DFT results

Compound & System & Method & Remark & Result \\
\hline
substrate-free ZrO2 film 6 cation layers thick, cut parallel to the (010) plane of the monoclinic P21/c crystal & 27 Å² surface cell, 1 HF added to each of the top and bottom faces & r2SCAN+rVV10 & not checked against measurements; sensitive to the arrangement of H & absolute vacuum-level difference between the two surfaces 0.00 eV; ionization energy shift with respect to the bare film (referenced to the bulk band edge, average of both faces) -0.25 eV \\
a free-standing (100) film of 6 cation layers cut from brookite (Pbca) TiO2 & indexed on a 9.2 × 5.4 × 5.1 Å cell, with 1 HF taken up on each face per 28 Å² cell & r2SCAN on r2SCAN+rVV10 geometries & not checked against measurements; sensitive to the arrangement of H & absolute vacuum-level difference between the two surfaces 0.00 eV \\
a free-standing (111) film of 5 cation layers cut from non-polar orthorhombic (Pbcn) Hf0.5Zr0.5O2 & indexed on a 4.9 × 5.7 × 5.2 Å cell, Hf and Zr in alternate planes, with 4 H2O taken up on each face per 48 Å² cell & r2SCAN on r2SCAN+rVV10 geometries & not checked against measurements; some molecules are loosely bound and turn easily; sensitive to the arrangement of H & absolute vacuum-level difference between the two surfaces 0.75 eV \\
free-standing (110) slab of tetragonal (P42/nmc) HfO2 with 6 cation layers & indexed with a = 3.6 Å, b = 3.6 Å, c = 5.2 Å, 2 × (O → NH) per 26 Å² on each surface & PBEsol on r2SCAN+rVV10 geometries & not checked against measurements; it may have no barrier to the lower form; sensitive to the arrangement of H; only metastable & absolute vacuum-level difference between the two surfaces 0.00 eV \\